First-principles data

h-BN, complex formed by a magnesium-for-boron substitution and a nitrogen-on-boron antisite defect, at the measured lattice, charge 0, spin 1/2, about C1 symmetry, nucleus: Mg with 4 N at 1.88 to 2.20 Å, part of the defect, 2.83 Å from the atom with the most spin by hybrid DFT (HSE06) (remark: the isotropic part lacks core polarization) → ²⁵Mg A-tensor eigenvalue closest to zero -1.92 MHz, intermediate-magnitude principal value of the ²⁵Mg hyperfine tensor -2.08 MHz, largest-magnitude ²⁵Mg A-tensor eigenvalue -3.34 MHz
MgO in Fm-3m, Au on Mg's site, charge +1, spin 1, about Oh symmetry, nucleus: Mg with 6 O at 2.07 to 2.14 Å, 3.02 Å from the atom with the most spin, mean of 12 alike by hybrid DFT (HSE06) (remark: the isotropic part lacks core polarization) → ²⁵Mg A-tensor eigenvalue closest to zero 0.29 MHz, intermediate-magnitude principal value of the ²⁵Mg hyperfine tensor 0.53 MHz, largest-magnitude ²⁵Mg A-tensor eigenvalue 0.60 MHz